Simulation summary

| compound | symmetry | theory | remark | magnetic moment per atom [μ_B/atom] |
|---|---|---|---|---|
| Ni8Zn3Ga3Sn10 | R3m | OFR2 | - | 0.00 |
| NbGaSb | P4/nmm | r2SCAN+rVV10 | - | 0.00 |
| Co48Si23C | Pm | r²SCAN | - | 0.52 |
| Pt3AgSn4 | P63/mmc | BEEF-vdW | - | 0.00 |
| Ba3Sc2Cu6Cd2O5 | Pmm2 | r²SCAN | - | 0.00 |
| Cu24As7S32At | P-42m | r2SCANh | - | 0.00 |
| K5Sc6Zr12O12N12 | C2/m | r²SCAN | - | 0.00 |
| tin sesquiselenide | R-3m | r2SCAN+rVV10 | - | 0.00 |
| YOCl | R-3m | HSEsol | - | 0.00 |
| Hf4Ge2Si4SbTe | Amm2 | PBEsol | - | 0.00 |
| BaNiP2O7 | P21/c | r2SCAN+U | the magnetic order is undecided | 0.00 |
| La8CoNi3 | Pm | r2SCAN+rVV10 | - | 0.00 |
| NiGe | Cmcm | r²SCAN | - | 0.00 |
| Pt12Ge5 | I4/m | r²SCAN | - | 0.00 |
| Pr4YPt2Bi | I4/mcm | r²SCAN | 4f moments left out | 0.00 |
| GeSi3C4 | I-42m | r2SCAN+rVV10 | - | 0.00 |
| arsenic selenide | Pna21 | r2SCAN+D4 | - | 0.00 |
| PdHf8As4Te8 | R-3m | r²SCAN | - | 0.00 |
| Mg6Ga2As2Se5 | R-3m | r2SCAN+rVV10 | - | 0.00 |
| Mn4Al3Sn | P4/nmm | r²SCAN | - | 0.00 |
| CsLiB2C14 | Pmm2 | r²SCAN | - | 0.00 |
| Bi4Se3S3 | Pmc21 | r2SCAN+rVV10 | - | 0.00 |
| SrCu6HgIn6O14 | R-3 | PBEsol | - | 0.00 |
| Pb2As2O7 | C2 | r²SCAN | - | 0.00 |
| CuTcO4 | Fd-3m | r2SCAN+U+rVV10 | - | 0.00 |
| PdPtIn2 | Fm-3m | r²SCAN | - | 0.00 |
| LiV7O16 | Pm | r²SCAN | the magnetic order is undecided | 0.17 |
| CuCdSCl | Pmmn | r2SCAN+rVV10 | - | 0.00 |
| InSb3O6(PO4)2 | R-3m | rev-vdW-DF2 | - | 0.00 |
| Pd5Pt3As16 | R-3 | r2SCAN+rVV10 | - | 0.00 |
| MgCdBe2Te4 | I-42m | r²SCAN | - | 0.00 |
| CuRhVO6 | P-421m | r²SCAN | - | 0.00 |